Calculated properties

Compound & Symmetry & Case & measured & Functional & Remark & Electron affinity χ [eV] \\
\hline
InGaAlAs3 & - & film, in (11-20) orientation,, about 8 Å thick (on the ordered crystal's own axes) & - & LDA & - & 4.28 \\
zinc(II) oxide (ZnO) & - & film, in (10-10) orientation,, about 11 Å thick, with Cd for the outermost Zn & - & HSE06@PBE & - & 4.53 \\
(11-20) YCuOTe surface & P3m1 & 8.0 Å film & - & PBE & - & 2.52 \\
cadmium(II) sulfide (CdS) & P6_3mc & (10-10)-oriented surface, 10.9 Å film & CdS (wurtzite, P63mc): electron affinity 4.73 eV & PBE & - & 4.60 \\
LiAlO2 & P41212 & (001) surface, 11.0 Å film & - & revTPSS & - & 2.28 \\
(100) orthorhombic perovskite strontium zirconium oxide surface & Pnma & 8.7 Å film & - & r2SCAN & - & 2.02 \\
SnGeS2Se2 & Pm & sheet, 2 layers & - & LDA & doubtful & 6.22 \\
In4P2AsSb & Cm & (010) surface, 10.7 Å film & - & PBEsol & - & 4.13 \\
(001) rutile hafnium dioxide surface & - & 4.8 Å film & HfO2 (phase not stated): electron affinity 2.7 eV & revPBE & - & 1.67 \\
(11-20) lithium niobate-type zinc metagermanate surface & - & 7.6 Å film & - & PBE+D3 & - & 5.73 \\
(110) ZB gallium(III) arsenide surface & - & 10.0 Å film & electron affinity 4.07 eV (single crystal, (110) face, photoelectric threshold minus gap) & revTPSS & - & 4.23 \\
(010) SnGeSiN4 surface & P2_1/m & 6.2 Å film & - & PBE & - & 4.98 \\
BiSb5Te9 & Cm & 2D sheet, 2 layers & - & r2SCAN+D3(BJ) & - & 4.26 \\
Ga4SeS3 & Cm & 2D sheet, 2 layers & - & HSE03 & doubtful & 3.62 \\
Sn4Se5S3 & Cm & sheet, 1 layer & - & r2SCAN+D3(BJ)-ATM & doubtful & 5.25 \\
AlSb & F-43m & (110) surface, 6.6 Å film & electron affinity 3.65 eV (single crystal, (110) face, photoelectric threshold minus gap) & revPBE+D3 & - & 4.73 \\
Al2Ga2Te2SeS & - & sheet & - & PBEsol+D3 & doubtful & 4.14 \\
Al5InTe3Se3 & - & 2D sheet & - & PBEsol & doubtful & 3.95 \\
CaTe & - & (110) film, about 9 Å thick, with Zn for the outermost Ca & - & PBEsol & - & 5.54 \\
WSTe & P-3m1 & 2D sheet, 1 layer & - & HSE06@PBE & doubtful & 4.14 \\
(11-20) Al3PAs2 surface & P3m1 & 7.9 Å film & - & HSE03 & - & 4.19 \\
Sb2SeTe2 & Cm & (010) surface, 8.4 Å film & - & HSE06 & - & 3.89 \\
In4Ga2Se5S & - & neutral vacancy on the Se sublattice (site 4 of 5) in a sheet, 36-atom cell & - & PBEsol & doubtful & 4.81 \\
WMoS3Te & Pm & sheet, 2 layers & - & r2SCAN+D3(BJ) & doubtful & 5.33 \\
(001) KNa2AuO2 surface & Pnnm & 7.9 Å film & - & HSE06@PBE & - & 1.59 \\
(11-20) Be2BiI surface & P3m1 & 8.2 Å film & - & PBE & doubtful: the cells may differ in a second way, such as a distortion that only some of them made, so their differences needn't come from the stated change & 3.68 \\
alpha-quartz GeO2 & P3221 & (0001) surface, 7.6 Å film & - & PBEsol & - & 5.43 \\
GaVC2 & P63mc & (11-20) surface, 8.3 Å film & - & PW91 & - & 4.13 \\
(11-20) InGaNAs surface & R3m & 5.4 Å film & - & LDA & - & 4.77 \\
(110) rock-salt barium sulphide surface & Fm-3m & 9.1 Å film & BaS (cubic, Fm-3m): electron affinity 0.84 eV (800 K) & PBE+D3(BJ) & - & 1.77 \\
magnesia (MgO) & - & film, in (001) orientation,, about 8 Å thick & - & PBE+D3(BJ) & - & 1.45 \\
GaAlSb2 & P3m1 & (11-20) surface, 11.0 Å film & - & PBEsol & - & 3.95 \\